Computed values

| compound | space group | system | method | remark | result |
|---|---|---|---|---|---|
| monoclinic HfO2 | P21/c, #14 | Ba_Hf-S_O associate, charge +1, spin 1/2, on the O site with 3 Hf at a mean 2.08 Å, about C1 symmetry, nucleus: O with 4 Hf at 2.12 to 2.29 Å and 1 O at 2.44 Å, 2.78 Å from the atom with the most spin | r²SCAN on HSE06 geometries | this charge is never the stable one | ¹⁷O quadrupole coupling constant -1.17 MHz; site spin magnetisation (Voronoi-cell integration) 0.015 electrons |
| ordered Hf0.5Zr0.5O2 | Pc, #7 | Cr_Hf, polar orthorhombic phase, Hf and Zr in alternate (001) planes, charge -1, spin 3/2, about C1 symmetry, nucleus: O with 2 Zr at 2.08 to 2.21 Å, 1 Cr at 2.21 Å and 1 Hf at 2.24 Å, 2.21 Å from the atom with the most spin | r²SCAN on HSE06 geometries | - | ¹⁷O quadrupole coupling constant -1.83 MHz; site spin magnetisation (Voronoi-cell integration) 0.018 electrons |
| MgO | Fm-3m | N on O's site next to Ti on Mg's site, charge 0, spin 1/2, about C4v symmetry, nucleus: O with 5 Mg at 2.09 to 2.14 Å and 1 Ti at 2.13 Å, 2.13 Å from the atom with the most spin, mean of 4 alike | r²SCAN on HSE06 geometries | - | ¹⁷O quadrupole coupling constant -0.60 MHz; site spin magnetisation (Voronoi-cell integration) 0.031 electrons |
| tetragonal rutile SnO2 | - | Pd_Sn, charge +1, spin 1/2, about C2v symmetry, nucleus: O with 1 Pd at 1.95 Å and 2 Sn at 2.10 Å, 3.9 Å from the atom with the most spin | r²SCAN on HSE06 geometries | the sign means little, as η is near 1 | ¹⁷O quadrupole coupling constant 5.48 MHz |